Simulation summary

compound; symmetry; system; functional; remark; result; measured
V6Ti5O16; No. 166; -; r²SCAN+U; -; "mass density 4.37 g cm⁻³; E_hull (compound itself excluded from the hull) 73 meV per atom; electronic DOS g(EF) 0.10 per eV per atom"; -
Cs2Se; Pnma; -; r2SCAN; -; V/N 44.8 A^3/atom; -
(12-38) RuMnTc3V3 surface; No. 160; -; r²SCAN+rVV10; -; surface energy γ 3.47 J/m2; -
ordered Sn0.25Si0.75; No. 5; -; r2SCAN; -; calculated minimum vertical gap between the valence and conduction bands 0.72 eV; -
TaSr3O5; No. 8; -; r2SCAN; the magnetic order is undecided; "maximum magnetic moment on an individual atom 0.08 μB; magnetization 0.08 T"; -
InSe (indium monoselenide); No. 84; (120) surface; r²SCAN+rVV10; may be polar; surface energy γ 0.47 J/m2; -
Mo3TiZrHf; No. 187; -; r2SCAN; -; magnetization M 0.00 Bohr magnetons per atom; -
Cu3TlO6; No. 65; -; r²SCAN+U; -; "mass density 7.59 g cm⁻³; E_hull (compound itself excluded from the hull) 116 meV per atom"; -
WYO4; No. 65; -; r²SCAN+U; -; incompressibility 195 GPa; -
Fe2NiSiO6; No. 33; -; r²SCAN+U; -; ΔHf -1.99 eV/atom; -
AlCo2CaSi2; No. 38; -; r2SCAN; -; ΔHf -0.48 eV/atom; -
CsTiF5; Pnma; -; G0W0 with the Bethe-Salpeter equation (from r²SCAN); -; "calculated optical gap E_opt from G_0W_0 plus the Bethe-Salpeter equation 5.76 eV; lowest direct excitonic transition energy from G₀W₀ and the Bethe–Salpeter equation 5.76 eV; calculated exciton binding energy included in the optical gap 2.99 eV"; -
Ni7Fe10O24; C2/m; transition: Curie; r²SCAN fit to orders; -; Curie–Weiss temperature ΘCW from exchange parameters fitted to magnetic orderings -1181 K; -
Y2Sr2CP2; No. 129; -; r2SCAN; the magnetic order is undecided; magnetization M 0.04 Bohr magnetons per atom; -
FeSnSe3; P-1; -; r²SCAN+rVV10; -; "maximum magnetic moment on an individual atom 3.27 μB; magnetization 0.00 T; energy advantage of parallel spin alignment over the best alternative arrangement -159 meV per magnetic atom"; -
Pt5CrGe6; No. 11; -; r2SCAN; -; ΔHf -0.41 eV/atom; -
Ti5Na2Se8; No. 12; -; r2SCAN; -; "maximum magnetic moment on an individual atom 1.47 μB; magnetization 0.22 T; absolute spin polarisation at the Fermi level 100 %; energy advantage of parallel spin alignment over the best alternative arrangement 7.7 meV per magnetic atom"; -
Pb4Fe3ScO16B4; No. 14; -; r²SCAN+U+rVV10; -; incompressibility 78 GPa; -
Ti2NiB3; Pmmm; -; r2SCAN; -; "modulus of rigidity 175 GPa; Young's modulus of elasticity 421 GPa"; -
OsTi2O6; No. 31; -; r²SCAN+U; -; ΔHf -2.55 eV/atom; -
SnIrNi; No. 194; -; r2SCAN; -; incompressibility 215 GPa; -
SnInAu2ScTh; No. 82; -; r2SCAN; -; ΔHf -0.75 eV/atom; -
BaNa6I8; No. 225; -; r2SCAN; -; magnetization M 0.00 Bohr magnetons per atom; -
Sc2S3 (scandium(III) sulfide); No. 148; -; r2SCAN; -; "mass density 2.84 g cm⁻³; E_hull (compound itself excluded from the hull) 22 meV per atom; E_coh 5.54 eV/atom"; Sc2S3 (Fddd): density 2.917 g/cm³ (x-ray), cohesive energy 5.71 eV per atom (heats of formation)
Mo2TaC2; No. 63; -; r2SCAN; -; V/N 12.0 A^3/atom; -
Cr8AlCu2GdS16; No. 115; -; r2SCAN; -; "maximum magnetic moment on an individual atom 6.98 μB; magnetization 0.00 T; energy advantage of parallel spin alignment over the best alternative arrangement -5 meV per magnetic atom"; -
PtSO4; Im-3m; (211) surface; r2SCAN; -; ionization potential (IP) 6.08 eV; -
Cu3RuO5; P-1; -; r2SCAN; -; V/N 10.6 A^3/atom; -
FeCo2Se3; No. 11; -; r²SCAN+rVV10; -; magnetization M 0.00 Bohr magnetons per atom; -
Ti4Mn3Al; P4/mmm; -; r2SCAN; the magnetic order is undecided; magnetization M 0.20 Bohr magnetons per atom; -
AlIn2N2; No. 6; -; r2SCAN; -; magnetization M 0.00 Bohr magnetons per atom; -
CaTiO3 (calcium titanate); No. 148; -; B3LYP; -; calculated bandgap 5.66 eV; CaTiO3 (perovskite, Pnma): band gap 3.5 eV (approximate)